Crystal & Symmetry & System & Method & Remark & Result \\
\hline
Au$_{5}$Co & P4/mmm, tetragonal & - & HSE06 hybrid DFT & - & calculated band gap 0.00 eV \\
MoO$_{6}$V$_{2}$ & P4$_{2}$/mnm, tetragonal & (1 0 0) surface plane, 9.3 Å film & WC & doubtful: it includes the strain energy of another functional's geometry & surface energy 1.00 J/m2 \\
Ca$_{2}$Ga$_{2}$Sr & P4/mbm, tetragonal & - & r2SCAN meta-GGA & - & density of states within about 0.4 eV of the Fermi level 0.732 states/eV per atom \\
Cu$_{4}$La$_{3}$O$_{2}$P$_{4}$ & I4/mmm, tetragonal & (1 0 1) surface plane, 11.8 Å film & GGA-PBEsol & - & surface energy 1.14 J/m2 \\
PtPdNi2 & R-3m & (11-20) surface, 5.3 Å film & HSE06 hybrid DFT & - & net moment 0.72 μB/atom \\
BaGe$_{2}$Mn$_{2}$ & I4/mmm, tetragonal & (1 0 0) surface plane, 6.0 Å film & GGA-PBEsol & - & work function 3.38 eV \\
ZrGeO4 & I41/a & Ga substituting for Zr, 1 in 8 & PET-OMat-S+D3(BJ) (machine-learned potential) & - & substitution energy 7.65 eV \\
NpO$_{5}$Se & P2$_{1}$/m, monoclinic & two-dimensional crystal, 2 layers & rVV10+U & - & largest spin moment on one atom 0.792 μB \\
Ca$_{2}$O$_{12}$Pd$_{2}$SeTe & C2, monoclinic & - & SevenNet-l3i5 (machine-learned potential) & - & bulk modulus 92 GPa \\
Ga$_{2}$Ni$_{2}$Sr & P4/nmm, tetragonal & - & OFR2 & - & density of states within about 0.2 eV of the Fermi level 0.635 states/eV per atom \\
Ge$_{2}$N$_{8}$SiZr$_{3}$ & Imm2, orthorhombic & zirconium-site bismuth (6-fold site), 1 in 6 & GGA-PBEsol & - & substitution energy 6.76 eV \\
FeKSSe & P2, monoclinic & neutral vacancy on the selenium sublattice, 32-atom cell & HISS & - & calculated widest gap near the Fermi level 2.492 eV; calculated gap between filled and empty levels 2.492 eV; net spin moment of the cell 0.000 μB; largest spin moment on one atom 3.773 μB \\
Au$_{2}$LaPt$_{2}$ & Immm, orthorhombic & - & r2SCAN meta-GGA & - & energy of formation -0.64 eV/atom \\
Al$_{2}$O$_{7}$V$_{2}$ & C2/c, monoclinic & - & GGA-PBEsol & - & energy of formation -2.64 eV/atom \\
B$_{2}$CLu & Pbam, orthorhombic & neutral vacancy on the lutetium sublattice, 32-atom cell & HSE06 hybrid DFT & - & density of states within about 0.4 eV of the Fermi level 0.138 states/eV per atom \\
Al$_{2}$NP & P$\bar{4}$m2, tetragonal & nitrogen-site oxygen, 1 in 8 & HSE06 hybrid DFT & doubtful: it includes the strain energy of another functional's geometry & substitution energy -1.93 eV \\